* Ca8AuB5N10 in P4/mmm: r²SCAN magnetic moment 0.00 μB per atom
* Rb15Ga(BF4)Br12Cl3 in R3m: r2SCAN+rVV10 theoretical density 3.31 g/cc, ΔE vs. competing phases 34 meV atom⁻¹, atomization energy per atom 3.46 eV/atom
* CuPtO2 in Pmmm: r²SCAN theoretical density 10.13 g/cc, ΔE vs. competing phases 62 meV atom⁻¹, atomization energy per atom 4.42 eV/atom, DOS(E_F) 0.35 per eV per atom
* Ti4SiC3 MAX phase: r²SCAN compression modulus 206 GPa
* Ba2SrGe2O7 in I4/mmm: r²SCAN shear elastic modulus 68 GPa, Young's modulus (Y) 172 GPa
* ordered K0.5Na0.5CuTe0.5S0.5 in Pmmn, Ni_Cu: r2SCAN, against HSE06's band edges donor level below the CBM 2.11 eV, acceptor ionization energy ΔE_A from the valence band edge 1.80 eV, min(E_T − E_V, E_C − E_T) for the deepest defect level 0.64 eV, defect luminescence band maximum 1.49 eV, classical capture barrier 1.75 eV
* nickel aluminum silicide (Ni3Al2Si3) in Pmmn, (011) slab, NSP calculation: r²SCAN surface formation energy 1.62 J/m2
* La2Zn4ThO4S5 in P-4m2: r²SCAN magnetic moment 0.00 μB per atom
* tin niobium sulfide (SnNbS2) in P21/c: r2SCAN+rVV10 calculated energy band gap 0.00 eV
* SbB4As3O16 in P-4: an optimally tuned hybrid (PBE-based) tuned short-range exact-exchange mixing parameter 30.2 %, position variance ⟨r²⟩ − ⟨r⟩² of the tuning Wannier function 1.52 Å²
* Li47TcO23N in Pm: HSE06 calculated energy band gap 2.78 eV
* Ag6As4O13F in Cm: r²SCAN theoretical density 5.14 g/cc, ΔE vs. competing phases 44 meV atom⁻¹, atomization energy per atom 3.68 eV/atom, DOS(E_F) 0.15 per eV per atom
* 2H-barium nickelate in P63/mmc: r²SCAN theoretical density 6.13 g/cc, ΔE vs. competing phases -106 meV atom⁻¹, atomization energy per atom 5.00 eV/atom
* sodium vanadium selenide (Na3VSe4) in Pna21: HSE06 calculated energy band gap 1.81 eV
* Ge2MoN4 in P-6m2: r2SCANh calculated minimum direct band gap 2.05 eV, calculated band gap with SOC 1.26 eV, theoretical density 6.13 g/cc, ΔE vs. competing phases -46 meV atom⁻¹
* LaLu(BO3)2 in Pmc21: r²SCAN magnetic moment 0.00 μB per atom
* MgBe3TeSe3 in Pmn21: HSE06 calculated minimum direct band gap 3.85 eV
* delta′-SrSiO3 in P21/c: r²SCAN theoretical density 3.98 g/cc, ΔE vs. competing phases 26 meV atom⁻¹, atomization energy per atom 6.24 eV/atom [experiment: SrSiO3 (hexagonal SrSiO3): density = 3.65 g/cm³ (single crystal)]
* nickel zinc germanide (Ni2Zn3Ge) in Fd-3m: r2SCAN+rVV10 theoretical density 8.34 g/cc, ΔE vs. competing phases 13 meV atom⁻¹, atomization energy per atom 3.38 eV/atom, DOS(E_F) 0.31 per eV per atom [experiment: density = 7.96 g/cm³ (Ni2SiZn3 type, X-ray density, X-ray diffraction)]
* In15CmTe8Se16 in Cm: HSE06 calculated energy band gap 2.18 eV
* titanium tantalum osmium germanide (Ti3TaOs5Ge) in P21/m: r²SCAN ΔE_f -0.57 eV/atom
* Na18LiMg17RhBi17 in Pm: r2SCAN+rVV10 ΔE_f -0.47 eV/atom
* Rb2MgSnS4 in I-42m: r2SCAN+rVV10 magnetic moment 0.00 μB per atom
* KNaTl2V2O7 in P3: r²SCAN atomic volume 16.6 Å³/atom